Formula  Symmetry  System  Theory  Remark  ⁴⁷Ti principal hyperfine coupling constant (smallest in magnitude) [MHz]  Principal value of A(⁴⁷Ti) with the second-largest magnitude [MHz]  Principal value of A(⁴⁷Ti) with the largest magnitude [MHz]  Core-polarization (CP) term of the ⁴⁷Ti contact hyperfine interaction [MHz]
anatase TiO<sub>2</sub>  I4<sub>1</sub>/amd  (N<sub>O</sub>–N<sub>O</sub>) defect complex, charge -1, spin 1/2, about C1 symmetry, nucleus: Ti with 5 O at 1.92 to 2.00 Å and 1 N at 1.97 Å, 1.97 Å from the atom with the most spin  HSE06  this charge is never the stable one  3.60  3.94  4.51  -1.14
tetragonal SrTiO3  I4/mcm  Mo on Ti's site, charge -1, spin 3/2, about C4h symmetry, nucleus: Ti with 6 O at 1.88 to 1.99 Å, 3.9 Å from the atom with the most spin, mean of 6 alike  HSE06  hardly checked against measurements for such a metal; much of the isotropic part may be the PAW potential's error; some of the distortion may be the host's own; the orbital term is left out, and may be large  1.26  1.95  1.97  1.68
beta-Ga<sub>2</sub>O<sub>3</sub>  -  (Ti<sub>Ga</sub>–Li<sub>Ga</sub>) defect complex, charge +1, spin 1, on the Ga site with 4 O at a mean 1.84 Å and the Ga site with 6 O at a mean 2.00 Å, about C1 symmetry, nucleus: Ti with 6 O at 1.75 to 2.21 Å, part of the defect, 4.55 Å from the atom with the most spin  HSE06  transition-metal guests' couplings missed their lab check  0.05  0.09  -0.11  -0.03
MgO  Fm-3m  (Ti<sub>Mg</sub>–Na<sub>Mg</sub>) defect complex, charge 0, spin 1/2, about Cs symmetry, nucleus: Ti with 6 O at 1.98 to 2.12 Å, part of the defect and with the most spin  HSE06  transition-metal guests' couplings missed their lab check; much of the isotropic part may be the PAW potential's error; the orbital term is left out, and may be large  26.1  26.1  78.8  60.0
wurtzite AlN  -  (Ti<sub>Al</sub>–Mg<sub>Al</sub>) defect complex, charge -1, spin 1/2, about Cs symmetry, nucleus: Ti with 4 N at 1.90 to 2.09 Å, part of the defect and with the most spin  HSE06  transition-metal guests' couplings missed their lab check; much of the isotropic part may be the PAW potential's error; the orbital term is left out, and may be large  22.3  23.0  70.6  55.2